Computed values

Sc6CrGa2 [P-62m, no. 189]
functional: r2SCAN
average atomic basin volume of scandium from Bader analysis: 14.5 Å³
average atomic basin volume of chromium from Bader analysis: 36.9 Å³
average atomic basin volume of gallium from Bader analysis: 33.9 Å³

Mg3RhIn [Cmcm]
functional: r2SCAN
average atomic basin volume of magnesium from Bader analysis: 7.3 Å³
average atomic basin volume of rhodium from Bader analysis: 41.9 Å³
average atomic basin volume of indium from Bader analysis: 33.7 Å³

K2Ce2MgSe6 [C2/m, no. 12]
functional: r²SCAN+rVV10
average atomic basin volume of potassium from Bader analysis: 22.3 Å³
average atomic basin volume of cerium from Bader analysis: 19.4 Å³
average atomic basin volume of magnesium from Bader analysis: 6.5 Å³
average atomic basin volume of selenium from Bader analysis: 40.0 Å³

Ba2Sc2Sb2S [I4/mmm]
functional: r²SCAN+rVV10
average atomic basin volume of barium from Bader analysis: 31.8 Å³
average atomic basin volume of scandium from Bader analysis: 12.5 Å³
average atomic basin volume of antimony from Bader analysis: 49.2 Å³
average atomic basin volume of sulfur from Bader analysis: 24.6 Å³